First-principles data

Crystal & Symmetry & System & Method & Remark & Result \\
\hline
Ga$_8$Se$_5$Te$_3$ & P3m1 & (0001) plane strained biaxially by +4.5%, remaining dimensions unchanged & r²SCAN+D3(BJ) & - & calculated lowest direct bandgap 0.237 eV \\
AlGaN2 & P3m1 & +2.4% uniaxial strain along [0001] & GW (G0W0 from PBE) & - & calculated lowest direct bandgap 4.035 eV \\
AgInS$_2$ & P3m1 & lattice parameters set to AgInSe$_2$ values & LDA & - & mean Fermi speed 2.787 10⁵ m/s \\
CrNi3 & Pmmm & +1.5% biaxial strain in the (001) plane & r2SCAN & - & average DOS within approximately ±0.2 eV of the Fermi level 1.109 states/eV per atom; mean Fermi speed 2.195 10⁵ m/s; spin polarization P close to the Fermi level 13.16 %; largest local spin magnetic moment μ$_{spin}$ 2.529 μ_B; strain-induced change in total energy 6.987 meV per atom; average in-plane stress (σ$_{xx}$ + σ$_{yy}$)/2 (tensile > 0) 5.360 GPa \\
AsS$_4$Sc$_4$ & C2/m & ε_[100] = +3%, uniaxial & HSE06 & - & calculated VBM–CBM gap 0.00 eV \\
Ti3B2O & C2/m & - & r2SCAN & - & mean atomic volume 10.8 Å^3/atom \\
S$_2$Sn$_3$Te$_4$ & P3m1 & ε_[11$\bar{2}$0] = +3%, uniaxial & rev-vdW-DF2 & doubtful & strain-induced change in total energy 2.936 meV per atom \\
CrPt4Au3 & I4/mmm & - & r2SCAN & - & mean atomic volume 15.9 Å^3/atom \\
CrIr$_6$Ti & P4/mmm & - & r2SCAN & doubtful & μ$_{orb}$ of the most magnetic element 0.018 μ_B \\
Al$_2$Ga$_2$N$_3$Sb & Cm & - & r2SCAN & - & ⟨d⟩ from the Sb site to its 4 NNs 2.681 Å \\
GaAl2B5N8 & P3m1 & - & r²SCAN+D3(BJ) & - & mean atomic volume 10.8 Å^3/atom \\
monoclinic Sr2HfIrO6 & C2/m & - & PBEsol+SOC & - & net magnetic moment μ 0.00 μB per atom \\